Compound, Case, Method, Remark, Harmonic isotope shift ν(¹³C) − ν(¹²C) for substitution of the defect C atom [1/cm], Harmonic frequency shift on substituting ³⁰Si for ²⁸Si at a neighboring site 1.66 Å from the defect F atom [1/cm]
Si, "C_i-F_i pair, charge -1, Cs symmetry, local vibrational mode: the 2nd highest of 3 found about its light atoms", r2SCAN, further local modes may be missing, -27.6, -5.7